Computed values

Formula & System & Theory & Remark & Result \\
\hline
amorphous Al2O3 with 7.2 F per nm² & surface Al atom (bonded to F and 4 O, and to S of the adsorbate; 1.8 Å below the adsorbate-free surface's top heavy atom) beside intact adsorbed H2S, coverage 0.90 per nm² & PBEsol ΔSCF on r²SCAN+rVV10 geometries & its lab check passed, but had no case like this; one small patch, and a learned potential made the glass; the surface is metastable, as it has a lower form; a bond of the surface opens & Al 2p3/2 binding energy shift relative to the substrate peak 0.50 eV \\
bare RuAl(110) & surface Al atom (bonded to 6 Ru and 3 Al, and to Cl of the adsorbate; level with the adsorbate-free surface's top heavy atom) beside reacted WOCl4 (split into Cl3OW (on Al and Ru) and Cl (on Al and Ru)), coverage 1.00 per nm² & r²SCAN ΔSCF on r²SCAN+rVV10 geometries & its lab check passed, but had no case like this; other products may be lower & Al 2p3/2 binding energy shift relative to the substrate peak 0.58 eV; Al 2p3/2 XPS shift due to initial-state effects, measured from the substrate's own peak 0.74 eV; ΔBE_final(Al 2p3/2) vs. substrate peak -0.16 eV \\